{"formula": "diamond cubic Si", "case": "C_i-Ge_Si complex, Cs-symmetric defect, net charge -1", "xc": "PBEsol at r2SCAN's lattice", "mean distance from C to 3 Si neighbours (for the defect's C, 64-site cell, one k-point) [Å]": 1.791}